First-principles data

| formula | case | method | remark | core-level Zn 2p3/2 binding-energy shift (relative to the substrate's own line) [eV] |
|---|---|---|---|---|
| hydroxylated wurtzite ZnO(0001), with 5.6 bridging OH per nm² | surface Zn atom (bonded to 3 O, and to O of the adsorbate; 1.3 Å below the adsorbate-free surface's top heavy atom) beside intact adsorbed H2O, coverage 0.92 per nm² | PBEsol ΔSCF on r²SCAN+rVV10 geometries | the slab has an unscreened polarization field; the slab's own field lowers the top's lines by roughly 0.2 eV against the substrate's; a bond of the surface opens | 0.31 |